DFT results

scalar-relativistic r2SCAN gives an isolated pair of neutral Mo and Ta atoms (lowest electronic state found) a ΔE from the lowest to the next-lowest electronic configuration found at R = 0.8 Å of 0.81 eV, a ΔE from the lowest to the next-lowest electronic configuration found at R = 1.8 Å of 0.28 eV and a ΔE from the lowest to the next-lowest electronic configuration found at R = 2 Å of 0.14 eV.
scalar-relativistic r2SCAN predicts that an isolated Mn⁰–Ru⁰ atom pair (lowest of the calculated electronic states) has a ΔE from the lowest to the next-lowest electronic configuration found at R = 1.8 Å of 0.01 eV and a ΔE from the lowest to the next-lowest electronic configuration found at R = 2 Å of 0.41 eV.
scalar-relativistic r2SCAN predicts that an isolated Sc⁰–Fe⁰ atom pair (lowest of the calculated electronic states) has a ΔE from the lowest to the next-lowest electronic configuration found at R = 1.6 Å of 0.33 eV.
scalar-relativistic r2SCAN predicts that an isolated pair of neutral H and Sn atoms (lowest electronic state found) has a ΔE from the lowest to the next-lowest electronic configuration found at R = 0.8 Å of 0.09 eV, a ΔE from the lowest to the next-lowest electronic configuration found at R = 0.9 Å of 0.28 eV, a ΔE from the lowest to the next-lowest electronic configuration found at R = 1 Å of 0.60 eV and a ΔE from the lowest to the next-lowest electronic configuration found at R = 1.1 Å of 0.88 eV.